DFT results

Tc on Al's site in wurtzite AlN in P63mc (charge +2, spin 1, about C3v symmetry) was studied in PBEsol on HSE06 geometries, where its combined contribution of all aluminum atoms to the net spin magnetisation equals 0.16 electrons, its combined contribution of all nitrogen atoms to the net spin magnetisation equals 0.52 electrons and its combined contribution of all technetium atoms to the net spin magnetisation equals 1.32 electrons. Within HSE06, the $\mathrm{Al_{Si}}$–$\mathrm{Si_{C}}$ complex in 4H-silicon carbide in P6$_{3}$mc, No. 186 (4H polytype, charge 0, spin 1/2, on the quasi-cubic site of C and the quasi-cubic site of Si, about C3v symmetry) is found to have a combined contribution of all aluminum atoms to the net spin magnetisation of 0.12 electrons, a combined contribution of all carbon atoms to the net spin magnetisation of 0.33 electrons and a combined contribution of all silicon atoms to the net spin magnetisation of 0.55 electrons. Within HSE06, the $\mathrm{Al_{Zn}}$–$\mathrm{Li_{Zn}}$ complex in InGaZnO$_{4}$ (IGZO) in P2/m, No. 10 (Ga and Zn ordered in rows, charge +1, spin 1/2, about C1 symmetry) is found to have a combined contribution of all aluminum atoms to the net spin magnetisation of 0.00 electrons, a combined contribution of all gallium atoms to the net spin magnetisation of -0.02 electrons, a combined contribution of all indium atoms to the net spin magnetisation of 0.00 electrons, a combined contribution of all lithium atoms to the net spin magnetisation of 0.00 electrons, a combined contribution of all oxygen atoms to the net spin magnetisation of 1.02 electrons and a combined contribution of all zinc atoms to the net spin magnetisation of 0.00 electrons. Within HSE06, the $\mathrm{Al_{Y}}$–$\mathrm{V_{O}}$ complex in bixbyite yttrium oxide (charge -1, spin 1/2, on the Y site with 6 O at a mean 2.28 Å, about C1 symmetry) is found to have a combined contribution of all aluminum atoms to the net spin magnetisation of 0.11 electrons, a combined contribution of all oxygen atoms to the net spin magnetisation of 0.27 electrons and a combined contribution of all yttrium atoms to the net spin magnetisation of 0.62 electrons.